DFT results

According to DFT (r2SCAN), tetragonal Ba₆Al₂O₁₀ (I4/m) has a shear elastic modulus of 15 GPa and a Young's modulus E of 43 GPa.
According to DFT (r2SCAN), La3Ga (Pm-3m) has a shear elastic modulus of 18 GPa and a Young's modulus E of 46 GPa.
At the DFT (PBEsol) level, triclinic Al₁₂Fe₇ (P-1) shows a shear elastic modulus of 74 GPa and a Young's modulus E of 188 GPa.
According to DFT (r2SCAN), orthorhombic Ga₂MgSc (Amm2) has a shear elastic modulus of 38 GPa and a Young's modulus E of 97 GPa.
At the DFT (r2SCAN) level, monoclinic Mg₃Li₂Si₂ (P2/m) shows a shear elastic modulus of 45 GPa and a Young's modulus E of 105 GPa.
According to r2SCAN+rVV10, orthorhombic Rh₃Zr₂Hf (Immm) has a shear elastic modulus of 64 GPa and a Young's modulus E of 173 GPa.
According to r2SCAN+rVV10, mullite-type Fe₄Bi₂O₉ has a shear elastic modulus of 45 GPa and a Young's modulus E of 116 GPa.
At the DFT (r2SCAN) level, CrTa3S6 (P6322) shows a shear elastic modulus of 74 GPa and a Young's modulus E of 175 GPa.
According to DFT (r2SCAN), cubic strontium boride (Pm-3m) has a shear elastic modulus of 120 GPa and a Young's modulus E of 285 GPa.
According to DFT (r2SCAN), tetragonal BeZn₃O₄ (I-42m) has a shear elastic modulus of 61 GPa and a Young's modulus E of 162 GPa.
According to DFT (r2SCAN), hexagonal Sn₃Ba (P6₃/mmc) has a shear elastic modulus of 16 GPa and a Young's modulus E of 40 GPa.
At the DFT (r2SCAN) level, monoclinic AlGa₂Fe₆ (C2/m) shows a shear elastic modulus of 57 GPa and a Young's modulus E of 153 GPa.
According to r2SCAN+rVV10, monoclinic Ge₃TcS₈F₄₈ (C2/m) has a shear elastic modulus of 6 GPa and a Young's modulus E of 15 GPa.
At the DFT (r2SCAN) level, orthorhombic Al₄NiSr (Pmma) shows a shear elastic modulus of 50 GPa and a Young's modulus E of 117 GPa.
At the DFT (r2SCAN) level, BaCuInS3 (Cmcm) shows a shear elastic modulus of 26 GPa and a Young's modulus E of 68 GPa.
According to r2SCAN+rVV10, Cu2MgSiTeSe3 (Cm) has a shear elastic modulus of 25 GPa and a Young's modulus E of 66 GPa.
According to DFT (r2SCAN), triclinic BiLaSrBaO₆ (P-1) has a shear elastic modulus of 51 GPa and a Young's modulus E of 133 GPa.
According to DFT (r2SCAN), Cr3Ir7 (C2/m) has a shear elastic modulus of 200 GPa and a Young's modulus E of 488 GPa.
At the r2SCAN+D4 level, orthorhombic VSe₅ (Cmcm) shows a shear elastic modulus of 15 GPa and a Young's modulus E of 38 GPa.
According to DFT (r2SCAN), hexagonal PtKAs (P6₃/mmc) has a shear elastic modulus of 18 GPa and a Young's modulus E of 47 GPa.
At the DFT (PBEsol) level, orthorhombic Al₃Hf₂ (Fdd2) shows a shear elastic modulus of 73 GPa and a Young's modulus E of 182 GPa.
According to DFT (r2SCAN), hexagonal Bi₂MnEr₃Ho₃ (P-62m) has a shear elastic modulus of 34 GPa and a Young's modulus E of 86 GPa.
At the DFT (r2SCAN) level, LaSBr (Pbca) shows a shear elastic modulus of 20 GPa and a Young's modulus E of 52 GPa.
At the DFT (r2SCAN) level, Zr2Ta2C3 (C2/m) shows a shear elastic modulus of 150 GPa and a Young's modulus E of 367 GPa.
At the DFT (r2SCAN) level, rhombohedral ordered Hf₀.₇₅Ti₀.₂₅N (R-3m) shows a shear elastic modulus of 175 GPa and a Young's modulus E of 434 GPa.
At the DFT (r2SCAN) level, tetragonal Pt₇ScBa₂As₃ (I-4m2) shows a shear elastic modulus of 40 GPa and a Young's modulus E of 108 GPa.
At the DFT (r2SCAN) level, hexagonal Zn₃Pd₅Sr₄ (P-6m2) shows a shear elastic modulus of 22 GPa and a Young's modulus E of 59 GPa.
According to r2SCAN+rVV10, PrInTe2 (R-3m) has a shear elastic modulus of 20 GPa and a Young's modulus E of 50 GPa.
At the DFT (r2SCAN) level, LiAg3Au3 (Cmmm) shows a shear elastic modulus of 30 GPa and a Young's modulus E of 83 GPa.
According to r2SCAN+rVV10, tetragonal AlZn₂AgSe₄ (I-42m) has a shear elastic modulus of 23 GPa and a Young's modulus E of 63 GPa.
According to DFT (r2SCAN), cubic PtSrSi (P2₁3) has a shear elastic modulus of 30 GPa and a Young's modulus E of 81 GPa.
According to DFT (r2SCAN), orthorhombic Cu₆La₅ (Cmmm) has a shear elastic modulus of 11 GPa and a Young's modulus E of 31 GPa.